Calculated properties

Crystal; Space group; Method; Formation enthalpy [eV/atom]
Sn2P2S6; C2/c; r2SCAN+rVV10; -0.4
AlAsO3; R-3; r2SCAN meta-GGA; -2.3